We ran PET-MAD-S 1.6+D3(BJ) (machine-learned potential) on Y4Se3SCl4 (space group Fmm2) (shear strain of +0.75% between the [100] and [001] directions) and found that its lowest optical phonon at the zone centre (negative if imaginary) is 61.77 cm⁻¹.
When Au2SnSb (space group R-3m) (-1.5% biaxial strain in the (11-20) plane) is calculated with HSE06, the lowest optical phonon at the zone centre (negative if imaginary) is 76.21 cm⁻¹.
When Sr4BiAs (space group Cmcm) is calculated with PET-OMAD-S (machine-learned potential), the lowest optical phonon at the zone centre (negative if imaginary) is -54.25 cm⁻¹.
We ran r2SCAN on ordered GaP0.75Sb0.25 (space group Amm2) and found that its lowest optical phonon at the zone centre (negative if imaginary) is 53.35 cm⁻¹.
We ran PBEsol on B7P2Bi3Sb2 (space group R3m) (7.5 GPa) and found that its lowest optical phonon at the zone centre (negative if imaginary) is 41.05 cm⁻¹.
When VCrW (space group I4mm) is calculated with PBEsol, the lowest optical phonon at the zone centre (negative if imaginary) is 214.5 cm⁻¹.
When PbSe2 (space group I4/mcm) (1.5 GPa) is calculated with LDA, the lowest optical phonon at the zone centre (negative if imaginary) is -50.64 cm⁻¹.
We ran HISS on SrCu2SiS4 (space group I-42m) (biaxially strained by +1.2% in the (001) plane) and found that its lowest optical phonon at the zone centre (negative if imaginary) is 53.49 cm⁻¹.